2H-YCuO2 [P63/mmc] by rev-vdW-DF2 → calculated bandgap 2.73 eV [measured: YCuO2 (phase not stated): optical gap 3.5 eV]
TaCo2P2 [P-3m1], on the lattice of ZrCo2P2 by DFT-HSE06 → calculated bandgap 0.00 eV
Pt6ZnSb [Fm-3m] by DFT-r2SCAN → calculated bandgap 0.00 eV
CdIn4P4Se [R3m], +2.4% shear strain between [1-100] and [11-20] by DFT-PBEsol → calculated bandgap 0.34 eV
AgTaCl6 [R-3], under biaxial strain of -0.75% in the (0001) plane by DFT-PBEsol → calculated bandgap 1.84 eV
NiPtCu8 [P4/m], +0.8% biaxial strain in the (001) plane by DFT-HSE06 → calculated bandgap 0.00 eV
K2HSI [P21/m] by DD-RSH-CAM → calculated bandgap 6.36 eV
Si3GeC6 [Cm], +0.75% biaxial strain in the (100) plane by rev-vdW-DF2 → calculated bandgap 0.94 eV
Ra2AsI [R-3m] by N12-SX → calculated bandgap 2.00 eV
HfTiNi2W2 [Imm2] by optB86b-vdW → calculated bandgap 0.00 eV
hydrogen bromide phase III, at 1 GPa by DD-r2SCANH → calculated bandgap 7.74 eV
Au2HPS4 [P1], under biaxial strain of +3% in the (001) plane by DFT (LDA) → calculated bandgap 2.29 eV